DFT results

At the r2SCAN with half a core hole level, an O atom (of a hydroxyl; neighbours Ga at 1.88 Å (which has 4 O), In at 2.18 Å (6 O); H at 0.997 Å; 1.0 Å from the defect) at interstitial H (charge +1; as a hydroxyl; nearest metals Ga at 2.3 Å, In at 2.5 Å, In at 2.8 Å, In at 3.1 Å and Zn at 3.2 Å) in amorphous InGaZnO₄ generated with a cooling rate of 3 K/ps (1 eV broadening, energy scale calibrated to ZnO's measured peak) (remark: such values missed their lab check; a learned potential made the glass) shows a rising-edge energy at 0.25 Mb in the O K-edge absorption spectrum of 533.31 eV, an intensity-weighted mean energy of the O K-edge absorption (528–548 eV) of 540.25 eV, a position of the 1st of 2 absorption peaks at the O K edge of 534.8 eV and an O K-edge NEXAFS peak energy (2nd peak out of 2) of 540.8 eV. According to r2SCAN with half a core hole, an O atom (neighbours Ga at 1.83 Å (which has 4 O), Ga at 1.92 Å (4 O), Ga at 1.96 Å (5 O), Zn at 2.39 Å (5 O); 3.71 Å from the defect) at an O vacancy (charge +2; the missing O was bonded to 3 Ga; nearest metals Ga at 1.9 Å, Ga at 2.6 Å, Ga at 2.8 Å, Ga at 3.0 Å and Ga at 3.0 Å) in a-GaZnO (Ga:Zn = 5:1) (1 eV broadening, energy scale calibrated to ZnO's measured peak) (remark: such values missed their lab check; a learned potential made the glass; includes a lasting rearrangement of the glass) has a rising-edge energy at 0.25 Mb in the O K-edge absorption spectrum of 532.93 eV, an intensity-weighted mean energy of the O K-edge absorption (528–548 eV) of 539.25 eV, a position of the 1st of 3 absorption peaks at the O K edge of 538.2 eV, an O K-edge NEXAFS peak energy (2nd peak out of 3) of 542.7 eV and an energy of the 3rd of 3 absorption maxima at the oxygen K edge of 545.1 eV. At the LAK with a full core hole on r2SCAN geometries level, an O atom (neighbours In at 2.08 Å (which has 5 O), In at 2.09 Å (5 O), In at 2.24 Å (6 O); 2.63 Å from the defect) at an O vacancy (charge +2; the missing O was bonded to 2 In and 1 Ga; nearest metals Ga at 2.1 Å, In at 2.3 Å, In at 2.4 Å, In at 3.4 Å and In at 3.6 Å) in a-InGaO (In:Ga = 2:1) (1 eV broadening, energy scale calibrated to ZnO's measured peak) (remark: such values missed their lab check; a learned potential made the glass) shows a rising-edge energy at 0.25 Mb in the O K-edge absorption spectrum of 530.92 eV, an intensity-weighted mean energy of the O K-edge absorption (528–548 eV) of 537.98 eV, a position of the 1st of 4 absorption peaks at the O K edge of 533.0 eV, an O K-edge NEXAFS peak energy (2nd peak out of 4) of 538.0 eV, an energy of the 3rd of 4 absorption maxima at the oxygen K edge of 543.6 eV and an O K-edge XAS peak position (4th of 4 peaks) of 546.5 eV. At the r2SCAN with a full core hole level, an O atom (neighbours In at 2.13 Å (which has 6 O), In at 2.21 Å (6 O), In at 2.31 Å (6 O), In at 2.64 Å (7 O)) in a-InGaO (In:Ga = 3:1) (defect-free, quenched sample 8, 1 eV broadening, energy scale calibrated to ZnO's measured peak) (remark: such values missed their lab check; a learned potential made the glass) shows a rising-edge energy at 0.25 Mb in the O K-edge absorption spectrum of 531.34 eV, an intensity-weighted mean energy of the O K-edge absorption (528–548 eV) of 537.78 eV, a position of the 1st of 2 absorption peaks at the O K edge of 533.0 eV and an O K-edge NEXAFS peak energy (2nd peak out of 2) of 536.0 eV.